{"formula": "Zr2Zn3Ge", "sg": "Pmm2", "xc": "MACE-MPA-0 (machine-learned potential)", "remark": "without LO-TO splitting", "highest phonon wavenumber at q = 0 (without LO–TO splitting) [1/cm]": 271}
{"formula": "CaMg2S3", "sg": "Immm", "xc": "PET-OMAD-S (machine-learned potential)", "wavenumber of the lowest-lying optical phonon at the Brillouin zone centre (negative if imaginary) [1/cm]": 141.8, "mean κ_lat (T = 300 K) [W m⁻¹ K⁻¹]": 6.454, "mean κ_lat of the monoisotopic crystal at T = 300 K [W m⁻¹ K⁻¹]": 6.578}